r2SCAN + SOC run on HgIn2Te2Se2 (P1) finished: VB spin splitting = 6 meV, valence-band linear Rashba/Dresselhaus spin-splitting coefficient = 0.42 eV Å, SOC-induced conduction-band spin splitting = 5 meV, SOC-induced spin-splitting parameter α (conduction band) = 0.45 eV Å
r2SCAN + SOC run on K3Tl3PbBr8 (R-3m) finished: VB spin splitting = 0.00 meV, valence-band linear Rashba/Dresselhaus spin-splitting coefficient = 0.00 eV Å, SOC-induced conduction-band spin splitting = 0.00 meV, SOC-induced spin-splitting parameter α (conduction band) = 0.00 eV Å
r2SCAN + SOC run on Cs₃S₄Ta (Pnma) finished: VB spin splitting = 0.00 meV, valence-band linear Rashba/Dresselhaus spin-splitting coefficient = 0.00 eV Å, SOC-induced conduction-band spin splitting = 0.00 meV, SOC-induced spin-splitting parameter α (conduction band) = 0.00 eV Å
r2SCAN + SOC run on KLiCrO4 (Pna21) finished: VB spin splitting = 0.00 meV, SOC-induced conduction-band spin splitting = 0.00 meV
r2SCAN + SOC run on AuO₈RbS₂ (P1̄) finished: VB spin splitting = 0.00 meV, valence-band linear Rashba/Dresselhaus spin-splitting coefficient = 0.00 eV Å, SOC-induced conduction-band spin splitting = 0.00 meV, SOC-induced spin-splitting parameter α (conduction band) = 0.00 eV Å
r2SCAN + SOC run on CoIrSn₂Ta₂ (Pm) finished: VB spin splitting = 8 meV, valence-band linear Rashba/Dresselhaus spin-splitting coefficient = 0.06 eV Å, SOC-induced conduction-band spin splitting = 14 meV, SOC-induced spin-splitting parameter α (conduction band) = 0.23 eV Å
r2SCAN + SOC run on LiNa₄O₆Re (C2/m) finished: VB spin splitting = 0.00 meV, valence-band linear Rashba/Dresselhaus spin-splitting coefficient = 0.00 eV Å, SOC-induced conduction-band spin splitting = 0.00 meV, SOC-induced spin-splitting parameter α (conduction band) = 0.00 eV Å
r2SCAN + SOC run on ordered Cs₁.₅Na₀.₅MoS₄ (P3̄m1) finished: VB spin splitting = 0.00 meV, valence-band linear Rashba/Dresselhaus spin-splitting coefficient = 0.00 eV Å, SOC-induced conduction-band spin splitting = 0.00 meV, SOC-induced spin-splitting parameter α (conduction band) = 0.00 eV Å
r2SCAN + SOC run on In₄SnTe₇ (Pmn2₁) finished: VB spin splitting = 100 meV, SOC-induced conduction-band spin splitting = 6 meV, SOC-induced spin-splitting parameter α (conduction band) = 0.21 eV Å
r2SCAN + SOC run on ordered Cs₀.₇₅K₀.₂₅Au (Pmmm) finished: VB spin splitting = 0.00 meV, valence-band linear Rashba/Dresselhaus spin-splitting coefficient = 0.00 eV Å, SOC-induced conduction-band spin splitting = 0.00 meV, SOC-induced spin-splitting parameter α (conduction band) = 0.00 eV Å
r2SCAN + SOC run on CsCdAs (P4/nmm) finished: VB spin splitting = 0.00 meV, valence-band linear Rashba/Dresselhaus spin-splitting coefficient = 0.00 eV Å, SOC-induced conduction-band spin splitting = 0.00 meV, SOC-induced spin-splitting parameter α (conduction band) = 0.00 eV Å
r2SCAN + SOC run on CuS2Br (P21/c) finished: VB spin splitting = 0.00 meV, valence-band linear Rashba/Dresselhaus spin-splitting coefficient = 0.00 eV Å, SOC-induced conduction-band spin splitting = 0.00 meV, SOC-induced spin-splitting parameter α (conduction band) = 0.00 eV Å
r2SCAN + SOC run on LiPPdSe₄ (I4/mcm) finished: VB spin splitting = 0.00 meV, valence-band linear Rashba/Dresselhaus spin-splitting coefficient = 0.00 eV Å, SOC-induced conduction-band spin splitting = 0.00 meV, SOC-induced spin-splitting parameter α (conduction band) = 0.00 eV Å
r2SCAN + SOC run on Ba4AsPCl2 (P2/m) finished: VB spin splitting = 0.00 meV, valence-band linear Rashba/Dresselhaus spin-splitting coefficient = 0.00 eV Å, SOC-induced conduction-band spin splitting = 0.00 meV, SOC-induced spin-splitting parameter α (conduction band) = 0.00 eV Å
r2SCAN + SOC run on O₅TeTh (C2/c) finished: VB spin splitting = 0.00 meV, valence-band linear Rashba/Dresselhaus spin-splitting coefficient = 0.00 eV Å, SOC-induced conduction-band spin splitting = 0.00 meV, SOC-induced spin-splitting parameter α (conduction band) = 0.00 eV Å
r2SCAN + SOC run on Cl₆LiPbY (P3̄1c) finished: VB spin splitting = 0.00 meV, valence-band linear Rashba/Dresselhaus spin-splitting coefficient = 0.00 eV Å, SOC-induced conduction-band spin splitting = 0.00 meV, SOC-induced spin-splitting parameter α (conduction band) = 0.00 eV Å
r2SCAN + SOC run on K₂PbS₄Th (P2/m) finished: VB spin splitting = 0.00 meV, valence-band linear Rashba/Dresselhaus spin-splitting coefficient = 0.00 eV Å, SOC-induced conduction-band spin splitting = 0.00 meV, SOC-induced spin-splitting parameter α (conduction band) = 0.00 eV Å
r2SCAN + SOC run on Ba2SiSe5 (Cm) finished: VB spin splitting = 62 meV, SOC-induced conduction-band spin splitting = 22 meV
r2SCAN + SOC run on C16H14BrNO2 (P21) finished: VB spin splitting = 0.00 meV, SOC-induced conduction-band spin splitting = 0.00 meV
r2SCAN + SOC run on tristrontium silicate (Sr₃SiO₅) (P4/ncc) finished: VB spin splitting = 0.00 meV, valence-band linear Rashba/Dresselhaus spin-splitting coefficient = 0.00 eV Å, SOC-induced conduction-band spin splitting = 0.00 meV, SOC-induced spin-splitting parameter α (conduction band) = 0.00 eV Å
r2SCAN + SOC run on C₆H₇IO₃ (P2₁) finished: VB spin splitting = 27 meV, valence-band linear Rashba/Dresselhaus spin-splitting coefficient = 0.22 eV Å, SOC-induced conduction-band spin splitting = 1 meV
r2SCAN + SOC run on AcNaO₈W₂ (I4̄) finished: VB spin splitting = 0.00 meV, SOC-induced conduction-band spin splitting = 0.00 meV
r2SCAN + SOC run on C₁₄H₁₄O₂S (Pc) finished: VB spin splitting = 0.00 meV, SOC-induced conduction-band spin splitting = 0.00 meV
r2SCAN + SOC run on Al₂MgTe₄ (R3̄m) finished: VB spin splitting = 0.00 meV, valence-band linear Rashba/Dresselhaus spin-splitting coefficient = 0.00 eV Å, SOC-induced conduction-band spin splitting = 0.00 meV, SOC-induced spin-splitting parameter α (conduction band) = 0.00 eV Å